compound	symmetry	case	functional	remark	¹¹B Fermi contact term A$_{iso}$ [MHz]	axial part b of the boron-11 hyperfine tensor (where A∥ = a + 2b) [MHz]
boron nitride	F-43m, cubic	O on the N site complexed with C on the B site, charge -1, spin 1/2, about Cs symmetry, nucleus: B with 4 N at 1.55 to 1.61 Å, 2.6 Å from the atom with the most spin, mean of 2 alike	r2SCAN on HSE06 geometries	in a test radical the isotropic part was over 25% off the all-electron value	22.2	2.27